First-principles data

1. a-InGaZnO (In:Ga:Zn = 5:1:3), Zn atom (neighbours O at 1.88, 1.90 and 1.90 Å; nearest metal Zn at 2.90 Å; 2.54 Å from the defect) at an O vacancy (charge +2; the missing O was bonded to 2 In and 2 Zn; nearest metals In at 2.4 Å, Zn at 2.5 Å, Zn at 2.5 Å, In at 2.7 Å and Zn at 3.0 Å): LAK ΔSCF on r2SCAN geometries (remark: not checked against measurements; a learned potential made the glass; without the cell's charged background, about 0.2 eV higher per unit of positive charge) ΔEB(Zn 2p) with respect to the pristine-film Zn average 0.81 eV
2. one Bi adatom on a free-standing one-layer h-BN sheet with a single B vacancy whose 3 rim atoms are O in place of the host atoms: r2SCAN+rVV10 (remark: not checked against measurements; assumes that the spin changes freely) penetration barrier through the sheet from the landing site 6.15 eV
3. amorphous InGaZnO4, Ga atom (bonded to 6 O; 3.99 Å from the defect) at an O vacancy (charge 0; the missing O was bonded to 1 In, 1 Ga and 1 Zn; nearest metals In at 1.4 Å, Ga at 1.6 Å, Zn at 2.3 Å, Zn at 2.8 Å and Zn at 3.0 Å): LAK on r2SCAN geometries (remark: such values missed their lab check; a learned potential made the glass) gallium-71 quadrupolar coupling C_Q 11.0 MHz
4. tetragonal PTO, F_i: r²SCAN (remark: the guest may have taken a host atom's site) nearest-neighbour F–Ti distance, charge state +1 1.91 Å